Calculations on a substitutional Hf impurity at the Zr site (14-fold site) in AlZr3N in Cmcm, No. 63 (sublattice concentration 1/18) with r²SCAN yield a cell length a of 3.368 Å, a unit cell dimension b of 11.54 Å, a lattice constant c of 8.974 Å, an average distance from the dopant site to its 2 nearest neighbors of 2.277 Å and an atomic volume change ΔΩ/Ω0 of -0.279 %.
Calculations on ZrCd2O4 in P4_322, No. 95 with MACE-MPA-0 (machine-learned potential) yield a ΔHf of -2.15 eV atom⁻¹.
With HISS, we obtain for the (010) surface of BaScAuS3 in P21/m (7.8 Å film) a computed bandgap of 3.24 eV.
With GGA-PBEsol, we obtain for a neutral C vacancy (2-fold site) in CaC4O4 in I4_1/amd, No. 141 (36-atom host supercell) a total magnetization of the cell of 2 μB and a maximum site-projected spin moment of 0.606 μB.
With rVV10, we obtain for a substitutional Sb impurity at the Te site in PuNTe in P4/nmm, No. 129 (doped with 25% antimony) a DOS within ~0.4 eV of EF of 1.437 states/eV per atom, a spin polarization near the Fermi level of 77.08 %, a total magnetization of the cell of 16.34 μB and a maximum site-projected spin moment of 3.764 μB.
With r²SCAN, we obtain for a (10-10) film of Au5Ag (about 9 Å thick ({11-20} on the underlying hexagonal axes), with Ni for the outermost Au) a DOS within ~0.2 eV of EF of 0.563 states/eV per atom, a spin polarization near the Fermi level of -57.32 % and a maximum site-projected spin moment of 0.984 μB.
Calculations on a neutral Co vacancy in ZnCo2Rh9 in P4/mmm, No. 123 (48-atom host supercell) with r²SCAN yield an average outward breathing displacement of the defect's nearest neighbours of -0.016 Å and a greatest distance moved by any host atom of 0.032 Å.
With GGA-PBEsol, we obtain for the (001) surface of CoLaSr in Cmcm, No. 63 (3.9-Å-thick slab) a work function of 2.39 eV.
Calculations on a freestanding sheet of TeSe2 with HSE yield a CBM depth below vacuum of 3.55 eV.
Calculations on the (11-20) surface of CuKTe in P-6m2, No. 187 (15.4-Å-thick slab) with LDA yield a CBM depth below vacuum of 2.98 eV.
Calculations on Hf3Ti2S2Se8 in C2/m with rVV10 yield a ΔHf of -1.27 eV atom⁻¹.
With GGA-PBEsol, we obtain for a substitutional N impurity at the C site (next to 6 Ti) in TaTi3C2As2 in P3m1, No. 156 (sublattice concentration 1/8) a DOS within ~0.4 eV of EF of 0.434 states/eV per atom.
Calculations on the (110) surface of Ga4Co5Cr in P4/mmm, No. 123 (4.0-Å-thick slab) with GGA-PBEsol yield a net spin moment of 0.32 μB per atom.
With GGA-PBEsol, we obtain for Be4Cd2Se5S in P1, No. 1 an orientationally averaged effective hole mass (harmonic average) of 0.409 m_e and an E_mix (ref. CdBe2S3 and CdBe2Se3, both Cc) of 4.009 meV per atom.
Calculations on a substitutional Ag impurity at the Mg site in MgGaScO4 in R3m, No. 160 (sublattice concentration 1/4) with GGA-PBEsol yield a total magnetization of the cell of 0.999 μB and a maximum site-projected spin moment of 0.393 μB.
With HSE, we obtain for a neutral H interstitial in TiIrGe in Pnma (24-atom cell) a DOS within ~0.4 eV of EF of 0.475 states/eV per atom.
With MS-PBEl, we obtain for a substitutional Ir impurity at the Co site in CoTi4 in I4/m, No. 87 (sublattice concentration 1/5) a DOS within ~0.4 eV of EF of 1.228 states/eV per atom.
With PET-MAD-S 1.6 (machine-learned potential), we obtain for VNb2C2 in P4/mbm, No. 127 a cell volume per atom of 11.2 A^3/atom.
Calculations on the (11-20) surface of Mg2Cd3S4Se in R3m (6.2 Å film) with GGA-PBEsol yield a valence band maximum below the vacuum level of 5.95 eV.
With HSE, we obtain for the (11-20) surface of MgCd3S3Se in P3m1 (6.2 Å film) a valence band maximum below the vacuum level of 6.55 eV.
With HSE, we obtain for a neutral As-on-Se antisite in Sn4AsSeS2 in P2/m (32-atom cell) a DOS within ~0.4 eV of EF of 0.297 states/eV per atom.
Calculations on the (110) surface of CaBi2O4 in C2/m (13.3 Å film) with GGA-PBEsol yield a surface energy γ of 0.64 J/m².
Calculations on the (110) surface of AlAg4La5 in P4/mmm, No. 123 (10.6-Å-thick slab) with r²SCAN yield a DOS within ~0.2 eV of EF of 0.943 states/eV per atom.
Calculations on a neutral In vacancy (site 4 of 5) in In5GaP3As3 in Pm (24-atom cell, from the pure elements) with vdW-DF-cx (remark: doubtful: it includes the strain energy of another functional's geometry) yield a defect formation enthalpy ΔHf of 3.56 eV.
Calculations on a freestanding sheet of PtSe2Br2 in C2/m, No. 12 (layer count 1) with r2SCAN+D3(BJ) yield a valence band maximum below the vacuum level of 6.23 eV.
Calculations on AlAgSe2O8 in C2/m, No. 12 with DD-RSH-CAM yield a computed largest energy gap near the Fermi level of 6.458 eV and a computed highest occupied to lowest unoccupied eigenvalue gap of 6.458 eV.
Calculations on In4Ba9 in I4/m, No. 87 with LDA yield a DOS within ~0.4 eV of EF of 1.111 states/eV per atom.
With HSE06+D3(BJ), we obtain for ScSbSeTe2 in P1, No. 1 a computed largest energy gap near the Fermi level of 0.923 eV and a computed highest occupied to lowest unoccupied eigenvalue gap of 0.923 eV.
Calculations on the (100) surface of Mn2CrSrF8 in Cmmm, No. 65 (7.0-Å-thick slab) with HSE (remark: not the ground state) yield a net spin moment of 1.17 μB per atom.
Calculations on defect chalcopyrite Ga2HgS4 with r²SCAN yield a computed largest energy gap near the Fermi level of 2.051 eV and a computed highest occupied to lowest unoccupied eigenvalue gap of 2.051 eV. Measurements on it find a band gap of 2.84 eV (defect chalcopyrite, 298 K).
Calculations on Al5NiSc in P4/mmm, No. 123 with HSE yield a computed bandgap of 0.00 eV.
With GGA-PBEsol, we obtain for the (100) surface of Ti2HfScSb2 in I4mm, No. 107 (5.9-Å-thick slab) a surface energy γ of 1.74 J/m².